{"formula": "Ta7Cr6(10-11) surface", "sg": "R-3m", "case": "8.4 Å thick", "xc": "HSE06", "density of electronic states g(E) within roughly 0.2 eV on either side of the Fermi level [states/eV per atom]": 0.685}
{"formula": "Ag2ZnIn(100) surface", "sg": "I4/mmm", "case": "8.3 Å thick", "xc": "r²SCAN", "density of electronic states g(E) within roughly 0.2 eV on either side of the Fermi level [states/eV per atom]": 0.351}
{"formula": "LaPdGaAl2(010) surface", "sg": "Imm2", "case": "8.7 Å thick", "xc": "GGA-PBEsol", "density of electronic states g(E) within roughly 0.2 eV on either side of the Fermi level [states/eV per atom]": 0.673}
{"formula": "AuCu2", "sg": "I4/mmm", "case": "(110) surface, 4.3 Å film", "xc": "GGA-PBEsol", "density of electronic states g(E) within roughly 0.2 eV on either side of the Fermi level [states/eV per atom]": 0.352}
{"formula": "MgAgSn(110) surface", "sg": "F-43m", "case": "4.6 Å thick", "xc": "r²SCAN", "remark": "doubtful", "density of electronic states g(E) within roughly 0.2 eV on either side of the Fermi level [states/eV per atom]": 0.536}
{"formula": "Sc2Cu2Zn3", "sg": "C2/m", "xc": "HSE06", "density of electronic states g(E) within roughly 0.2 eV on either side of the Fermi level [states/eV per atom]": 0.425}
{"formula": "Sc3Pd2Ni(10-10) surface", "sg": "P-3m1", "case": "7.9 Å thick", "xc": "HSE06", "density of electronic states g(E) within roughly 0.2 eV on either side of the Fermi level [states/eV per atom]": 0.666}
{"formula": "Ag5Cu2", "sg": "R-3m", "xc": "AM05", "density of electronic states g(E) within roughly 0.2 eV on either side of the Fermi level [states/eV per atom]": 0.272}
{"formula": "Sc3Se(001) surface", "sg": "Cmcm", "case": "16.9 Å thick", "xc": "HSE06", "density of electronic states g(E) within roughly 0.2 eV on either side of the Fermi level [states/eV per atom]": 0.809}
{"formula": "YNi4Sb2(100) surface", "sg": "P4_2/mnm", "case": "11.1 Å thick", "xc": "r²SCAN", "remark": "doubtful: the cells may differ in a second way, such as a distortion that only some of them made, so their differences needn't come from the stated change", "density of electronic states g(E) within roughly 0.2 eV on either side of the Fermi level [states/eV per atom]": 0.851}
{"formula": "Fe4PtNi3", "sg": "R3m", "case": "(11-20) surface, 5.1 Å film", "xc": "r²SCAN", "density of electronic states g(E) within roughly 0.2 eV on either side of the Fermi level [states/eV per atom]": 0.844, "spin polarization near the Fermi level [%]": -59.39}
{"formula": "Fe5Al2", "sg": "R-3m", "xc": "GGA-PBEsol", "density of electronic states g(E) within roughly 0.2 eV on either side of the Fermi level [states/eV per atom]": 0.678, "spin polarization near the Fermi level [%]": -22.73, "GH [GPa]": 82.54, "Hill-averaged Young's modulus [GPa]": 214.8, "C11 [GPa]": 334.7, "C12 [GPa]": 119.6}
{"formula": "Zr3VTe8", "sg": "R-3m", "case": "isolated sheet, number of layers: 2", "xc": "rVV10", "density of electronic states g(E) within roughly 0.2 eV on either side of the Fermi level [states/eV per atom]": 0.520, "spin polarization near the Fermi level [%]": 61.89, "highest spin magnetic moment among all atomic sites [Bohr magnetons]": 1.665}
{"formula": "FeCo5(10-10) surface", "sg": "P-3m1", "case": "6.8 Å thick", "xc": "r²SCAN", "remark": "doubtful: the cells may differ in a second way, such as a distortion that only some of them made, so their differences needn't come from the stated change", "density of electronic states g(E) within roughly 0.2 eV on either side of the Fermi level [states/eV per atom]": 0.931, "spin polarization near the Fermi level [%]": -73.04, "highest spin magnetic moment among all atomic sites [Bohr magnetons]": 2.759}
{"formula": "SrAuAg2", "sg": "R3m", "case": "(11-20) surface, 7.0 Å film", "xc": "LDA", "density of electronic states g(E) within roughly 0.2 eV on either side of the Fermi level [states/eV per atom]": 0.348}
{"formula": "Sr3CaZn2", "case": "(110)-oriented film, approx. thickness 8 Å, Y instead of the outermost Ca", "xc": "WC", "density of electronic states g(E) within roughly 0.2 eV on either side of the Fermi level [states/eV per atom]": 0.886}
{"formula": "AuAg4Sn", "sg": "Amm2", "xc": "BEEF-vdW", "density of electronic states g(E) within roughly 0.2 eV on either side of the Fermi level [states/eV per atom]": 0.250}
{"formula": "WCrB2(100) surface", "sg": "I4_1md", "case": "7.5 Å thick", "xc": "GGA-PBEsol", "density of electronic states g(E) within roughly 0.2 eV on either side of the Fermi level [states/eV per atom]": 0.631, "spin polarization near the Fermi level [%]": 0.02, "highest spin magnetic moment among all atomic sites [Bohr magnetons]": 1.379}
{"formula": "RuIrPd(11-20) surface", "sg": "P3m1", "case": "4.1 Å thick", "xc": "LDA", "density of electronic states g(E) within roughly 0.2 eV on either side of the Fermi level [states/eV per atom]": 1.574}
{"formula": "Sc3AsTe2(010) surface", "sg": "C2/c", "case": "6.0 Å thick", "xc": "GGA-PBEsol", "density of electronic states g(E) within roughly 0.2 eV on either side of the Fermi level [states/eV per atom]": 0.554}
{"formula": "Ca3Mg3In2Ga", "case": "(10-10) film, about 14 Å thick (on the ordered crystal's own axes)", "xc": "WC", "remark": "doubtful", "density of electronic states g(E) within roughly 0.2 eV on either side of the Fermi level [states/eV per atom]": 0.599}
{"formula": "Ba3As(11-20) surface", "sg": "R-3m", "case": "9.2 Å thick", "xc": "GGA-PBEsol", "density of electronic states g(E) within roughly 0.2 eV on either side of the Fermi level [states/eV per atom]": 1.317}
{"formula": "Ta2Mn3Si(10-10) surface", "sg": "P6_3/mmc", "case": "4.2 Å thick", "xc": "r²SCAN", "density of electronic states g(E) within roughly 0.2 eV on either side of the Fermi level [states/eV per atom]": 0.819, "spin polarization near the Fermi level [%]": -24.78, "highest spin magnetic moment among all atomic sites [Bohr magnetons]": 3.818}
{"formula": "Ca4Ag2ZnGa(11-20) surface", "sg": "R-3m", "case": "10.3 Å thick", "xc": "HSE06", "density of electronic states g(E) within roughly 0.2 eV on either side of the Fermi level [states/eV per atom]": 0.538}
{"formula": "Mg4Au3Ga(110) surface", "sg": "P4/mmm", "case": "4.6 Å thick", "xc": "GGA-PBEsol", "density of electronic states g(E) within roughly 0.2 eV on either side of the Fermi level [states/eV per atom]": 0.397}
{"formula": "Fe2CoNi2", "sg": "R-3m", "xc": "GGA-PBEsol", "density of electronic states g(E) within roughly 0.2 eV on either side of the Fermi level [states/eV per atom]": 1.289, "spin polarization near the Fermi level [%]": -41.07, "highest spin magnetic moment among all atomic sites [Bohr magnetons]": 2.349}
{"formula": "CaIrGaSn(110) surface", "sg": "Cmc2_1", "case": "11.8 Å thick", "xc": "r²SCAN", "remark": "doubtful", "density of electronic states g(E) within roughly 0.2 eV on either side of the Fermi level [states/eV per atom]": 0.405}
{"formula": "HfWTi2O8(010) surface", "sg": "Cmmm", "case": "10.0 Å thick", "xc": "HISS", "density of electronic states g(E) within roughly 0.2 eV on either side of the Fermi level [states/eV per atom]": 0.297}
{"formula": "Ca2Pd2Bi(100) surface", "sg": "C2/c", "case": "4.9 Å thick", "xc": "r²SCAN+SOC", "remark": "doubtful", "density of electronic states g(E) within roughly 0.2 eV on either side of the Fermi level [states/eV per atom]": 0.560}
{"formula": "Au2Sn", "sg": "I4/mmm", "xc": "HSEsol", "density of electronic states g(E) within roughly 0.2 eV on either side of the Fermi level [states/eV per atom]": 0.268, "mean Fermi speed [10⁵ m/s]": 12.26}
{"formula": "SrMgPd2", "sg": "R-3m", "xc": "N12", "density of electronic states g(E) within roughly 0.2 eV on either side of the Fermi level [states/eV per atom]": 0.421, "mean Fermi speed [10⁵ m/s]": 6.194}
{"formula": "Pd6Ge2As(10-10) surface", "sg": "P-62m", "case": "5.9 Å thick", "xc": "r²SCAN", "density of electronic states g(E) within roughly 0.2 eV on either side of the Fermi level [states/eV per atom]": 0.433}